DFT results

When Au2 Co7 in P-31m is calculated with SevenNet-l3i5 (machine-learned potential), the enthalpy of formation is 0.21 eV/atom.
When Mo8 Ni1 in I4/mmm is calculated with HSE06, the enthalpy of formation is 0.16 eV/atom.